DFT results

Q: What does r²SCAN+rVV10 give for the (112̄) facet of Ag₂Te₂Se [No. 166]?
A: The γ_surf is 0.44 J/m².